GdAlO3 (No. 62) by r2SCAN -> bulk modulus B 134 GPa [experiment: GdAlO3 (perovskite, Pnma): bulk modulus = 203 GPa (adiabatic aggregate value)]